Calculated properties

## ilmenite-type MgSnO3 (R-3)
TASK results
TASK-calculated energy separation between the lowest direct gap and the fundamental gap: 0.19 eV

## Ti8O13 (R-3)
TASK results
TASK-calculated energy separation between the lowest direct gap and the fundamental gap: 0.13 eV